Computed values

According to r2SCAN+U, FeHf₂F₁₁ [Ibam] has a modulus of the Fe atomic spin moment with SO coupling of 4.08 μ_B. At the r²SCAN level, NiPt₅ [P4/mmm] shows a modulus of the Ni atomic spin moment with SO coupling of 1.05 μ_B and a net μ_spin (SOC) of 2.42 μB per formula unit. At the r2SCAN+rVV10 level, FeTaSe₂ [P2₁/c] shows a modulus of the Fe atomic spin moment with SO coupling of 2.39 μ_B and a modulus of the Ta atomic spin moment with SO coupling of 0.25 μ_B. At the r2SCAN+rVV10 level, Na3Bi2NpSe6 [C2/m] shows a modulus of the Np atomic spin moment with SO coupling of 3.58 μ_B. According to r²SCAN, Ti₂TaZn₆ [P6/mmm] has a modulus of the Ti atomic spin moment with SO coupling of 0.44 μ_B. At the r²SCAN level, Ta2MnRu3 [P4/mmm] shows a modulus of the Mn atomic spin moment with SO coupling of 4.01 μ_B. At the r2SCAN+U level, CaTiTa(PO₄)₃ [R3c] shows a modulus of the Ti atomic spin moment with SO coupling of 0.70 μ_B and a modulus of the Ta atomic spin moment with SO coupling of 0.37 μ_B. At the r²SCAN level, RbPbCuF₆ [Imma] shows a modulus of the Cu atomic spin moment with SO coupling of 1.16 μ_B. According to r²SCAN, Ta8Cr [I4/mmm] has a modulus of the Cr atomic spin moment with SO coupling of 1.98 μ_B. According to r²SCAN, Ti₈CrBi₂ [Immm] has a modulus of the Cr atomic spin moment with SO coupling of 0.42 μ_B. According to r2SCAN+U, Pb2PaMoO6 [C2/m] has a modulus of the Mo atomic spin moment with SO coupling of 1.75 μ_B. According to r2SCAN+U, Li₂SrPuCl₈ [P-1] has a modulus of the Pu atomic spin moment with SO coupling of 3.67 μ_B and a net μ_spin (SOC) of 3.85 μB per formula unit. At the r²SCAN level, Ni₆IrPt [P4/mmm] shows a modulus of the Ni atomic spin moment with SO coupling of 0.92 μ_B, a modulus of the Ir atomic spin moment with SO coupling of 0.80 μ_B, a modulus of the Pt atomic spin moment with SO coupling of 0.30 μ_B and a net μ_spin (SOC) of 6.25 μB per formula unit. At the r²SCAN level, Ti₃VW [P-1] shows a modulus of the Ti atomic spin moment with SO coupling of 0.38 μ_B and a modulus of the V atomic spin moment with SO coupling of 1.36 μ_B. At the r2SCAN+rVV10 level, Fr₂GdAgCl₆ [Fm-3m] shows a modulus of the Gd atomic spin moment with SO coupling of 6.91 μ_B and a net μ_spin (SOC) of 6.97 μB per formula unit. According to r2SCAN+rVV10, LaYbSe3 [Cmcm] has a modulus of the Yb atomic spin moment with SO coupling of 0.57 μ_B. According to r²SCAN, Tl₃MnSb₂S₆ [P-1] has a modulus of the Mn atomic spin moment with SO coupling of 3.68 μ_B. At the r²SCAN level, MnPt2Zn [I4/mmm] shows a modulus of the Mn atomic spin moment with SO coupling of 4.01 μ_B. According to r²SCAN, MnCu₄Sn [F-43m] has a modulus of the Mn atomic spin moment with SO coupling of 4.23 μ_B. According to r2SCAN+U, MnAt2O6 [P21] has a modulus of the Mn atomic spin moment with SO coupling of 4.14 μ_B. According to r²SCAN, Cm3ReN6 [Cmc21] has a magnitude of the Cm spin magnetic moment with spin-orbit coupling of 5.86 μ_B and a net μ_spin (SOC) of 18.50 μB per formula unit. According to r2SCAN+U, PuOCl [P4/nmm] has a modulus of the Pu atomic spin moment with SO coupling of 4.24 μ_B and a net μ_spin (SOC) of 4.85 μB per formula unit. According to r2SCAN+U, CdCoPuO₆ [P-31c] has a modulus of the Pu atomic spin moment with SO coupling of 1.09 μ_B. According to r2SCAN+rVV10, Pu₂Cl₅ [C2/c] has a modulus of the Pu atomic spin moment with SO coupling of 4.95 μ_B and a net μ_spin (SOC) of 10.71 μB per formula unit. At the r²SCAN level, K₃ScPu₂O₉ [P-3m1] shows a modulus of the Pu atomic spin moment with SO coupling of 1.83 μ_B. At the r2SCAN+rVV10 level, UBrCl4 [P-1] shows a modulus of the U atomic spin moment with SO coupling of 0.99 μ_B. At the r2SCAN+rVV10 level, K₃Np₂HfS₆ [C2/m] shows a modulus of the Np atomic spin moment with SO coupling of 3.45 μ_B. At the r2SCAN+U+rVV10 level, Cs2VI2Br4 [I4/mmm] shows a modulus of the V atomic spin moment with SO coupling of 1.15 μ_B and a net μ_spin (SOC) of 1.02 μB per formula unit. At the r²SCAN level, Mg₁₄CrSn [Amm2] shows a modulus of the Cr atomic spin moment with SO coupling of 4.07 μ_B. According to r²SCAN, AcRhPO [P4/nmm] has a modulus of the Rh atomic spin moment with SO coupling of 0.28 μ_B and a net μ_spin (SOC) of 0.32 μB per formula unit. At the r²SCAN level, Pt₂MnSi [Cmcm] shows a modulus of the Mn atomic spin moment with SO coupling of 4.08 μ_B and a net μ_spin (SOC) of 4.20 μB per formula unit. At the r²SCAN level, Ba2SrNpO6 [P21/c] shows a modulus of the Np atomic spin moment with SO coupling of 0.95 μ_B.